Calculated properties

formula & space group & case & theory & remark & overall reaction energy per atom removed [eV] \\
\hline
α-AlF$_{3}$(01$\bar{1}$2) at the hexacoordinated surface site & - & reaction Al* + 3 F* + HCl(g) → Al vacancy + AlF2Cl(g) + HF(g) at a top Al atom (originally bonded to 6 F), surface unit cell of 1.92 nm² & ωB97M-V//r²SCAN+rVV10 & r2SCAN+rVV10 missed its lab check on which materials etch & 5.73 \\
5-fold site on the GaF$_{3}$(01$\bar{1}$2) surface & - & reaction Ga* + 3 F* + NH3(g) → Ga vacancy + GaF2(NH2)(g) + HF(g) at a top Ga atom (originally bonded to 5 F), surface unit cell of 2.01 nm² & HSE06-D3(BJ)//r²SCAN+rVV10 & r2SCAN+rVV10 missed its lab check on which materials etch & 4.43 \\
ZrF$_{4}$ (bulk) & C2/c & etch reaction ZrF4(s) + 2 PEt3(g) → ZrF4(PEt3)2(g) & rev-vdW-DF2//r²SCAN+rVV10 & only r2SCAN+rVV10 has a lab check's verdict & 0.30 \\
CuCl$_{2}$(001) & - & reaction Cu* + 2 Cl* + PF3(g) → Cu vacancy + CuCl2(PF3)(g) at a top Cu atom (originally bonded to 4 Cl), surface unit cell of 1.67 nm² & RPBE//r²SCAN+rVV10 & not checked against measurements; a lower magnetic state may exist; its electronic state is in doubt & 0.96 \\
fluorinated monoclinic ZrO2(-111), with 18.0 F per nm² & - & reaction Zr* + 4 F* + THF(g) → Zr vacancy + ZrF4(THF)(g) at a top Zr atom (originally bonded to 6 F; already out on the surface, 6.4 Å from its lattice site), in a rebuilt form of the surface, 1.33 nm² cell & HSE06-D3(BJ)//r²SCAN+rVV10 & not checked against measurements; the surface has many rebuilt forms, and lower ones may exist; the surface is metastable, as it has a lower form & 1.53 \\